## hydroxylated m-HfO2(-111) slab with 2.3 singly coordinated and 2.3 bridge-bonded OH groups per nm² of surface, surface Hf atom (bonded to 6 O, and to O of the adsorbate; 1.8 Å below the adsorbate-free surface's top heavy atom; one of 2 alike) beside reacted tBuCOOH (split into C5H9O2 (on Hf) and H (on O)), coverage 0.76 per nm²
PBEsol ΔSCF on r²SCAN+rVV10 geometries results
remark: its lab check passed, but had no case like this; its calibration, in a metal, may not carry over; other products may be lower; less sure for a transition metal in a compound
Hf 4f7/2 BE (vs. E_vac of the adsorbate-free surface, one-point calibration to experiment): 21.07 eV